DFT results

NbW3SSe7 in Pm, neutral Se-on-W antisite (site 2 of 3), 24-atom cell by r²SCAN+rVV10 => density of states within about 0.4 eV of the Fermi level 0.442 states/eV per atom